Computed values

SCAN predicts that rhombohedral Ga₂SeTe₂ (R3̄m) has a DOS within ~0.2 eV of EF of 0.444 states/eV per atom. DFT-LDA gives orthorhombic HfZrMo₂N₄ (Pmm2) (biaxially strained by +2% in the (001) plane) a DOS within ~0.2 eV of EF of 0.325 states/eV per atom. DFT-LDA gives Pd6Ge2Si (P-62m) (+1.2% biaxial strain in the (0001) plane) a DOS within ~0.2 eV of EF of 0.260 states/eV per atom. LAK gives orthorhombic Sn₃Ge₃Pb₄ (Imm2) a DOS within ~0.2 eV of EF of 0.185 states/eV per atom. vdW-DF gives tetragonal PdCuTi₄ (P4/mmm) a DOS within ~0.2 eV of EF of 1.623 states/eV per atom, a spin polarisation near the Fermi level of 2.15 % and a max. atomic spin moment ms of 0.410 μB. GGA-PBE gives rock-salt LaSb (Fm-3m) (remark: doubtful) a DOS within ~0.2 eV of EF of 0.137 states/eV per atom. PBE+D3(BJ) predicts that MoPtSe4 (P-6m2) has a DOS within ~0.2 eV of EF of 0.528 states/eV per atom. GGA-PBE gives hexagonal TaNb₄N₅ (P6̄m2) a DOS within ~0.2 eV of EF of 0.101 states/eV per atom. DFT-LDA gives tetragonal GePb₂ (I4̄m2) a DOS within ~0.2 eV of EF of 0.178 states/eV per atom, a G_Hill of 19.80 GPa, an E_Hill of 51.36 GPa, an elastic constant C11 of 71.56 GPa, an elastic constant C12 of 22.22 GPa and an elastic constant C13 of 33.13 GPa. GGA-PBE predicts that monoclinic PdNi₃Si₄ (Pm) has a DOS within ~0.2 eV of EF of 0.311 states/eV per atom. DFT-LDA gives Ti3Co3GeSi2 (P-62m) (at 12 GPa) a DOS within ~0.2 eV of EF of 0.703 states/eV per atom. RPBE predicts that Fe2Co3Pt3 (P-4m2) has a DOS within ~0.2 eV of EF of 0.785 states/eV per atom, a spin polarisation near the Fermi level of -56.34 % and a max. atomic spin moment ms of 3.007 μB. DFT-LDA predicts that CdI2-type PtSe₂ (biaxially strained by -1% in the (0001) plane) has a DOS within ~0.2 eV of EF of 0.249 states/eV per atom, a mean Fermi speed of 4.860 10⁵ m/s, a strain-induced change in total energy of 2.740 meV/atom and a mean in-plane stress σ∥ (positive = tensile) of -2.164 GPa. GGA-PBEsol gives Ni2InSb (P21) (at 3 GPa) a DOS within ~0.2 eV of EF of 0.446 states/eV per atom. GGA-PBE gives tetragonal MgZrOs₂C₄ (P4mm) a DOS within ~0.2 eV of EF of 0.518 states/eV per atom. GGA-PBEsol gives tetragonal Sn₂GePb (P4̄m2) a DOS within ~0.2 eV of EF of 0.153 states/eV per atom, a G_Hill of 19.14 GPa, an E_Hill of 49.85 GPa, an elastic constant C11 of 69.35 GPa, an elastic constant C12 of 23.10 GPa and an elastic constant C13 of 33.34 GPa.